{"compound": "the reaction Hf(CH3O)(MeCp)2(CH3)* → Hf(CH3O)(MeCp)2* + CH3* on Si-terminated HfSi(210) (axes b < c < a)", "method": "rev-vdW-DF2", "Hf-C distance in the transition state (breaking bond) [Å]": 2.87, "magnitude of the transition state's imaginary frequency (rigid slab) [cm-1]": 156, "net Bader charge on the adsorbate in the transition state [e]": -0.22, "zero-point correction to the forward barrier [eV]": -0.04}